Si dangling bond (back-bonded to two Ge and one Si) near the HfO$_{2}$/SiO$_{2}$/Si$_{0.75}$Ge$_{0.25}$(001) interface with Si$_{0.75}$Ge$_{0.25}$ strained to Si, 0.6 Å into the Si0.75Ge0.25 from interface 4, the lower (001) face of Si0.75Ge0.25 against SiO2, total charge 0, reaction: Si-H → bare Si + H on a nearby anion; r2SCAN meta-GGA (remark: one path at one site in one model; the same calculation in HSE06 missed its lab check); forward activation energy 2.32 eV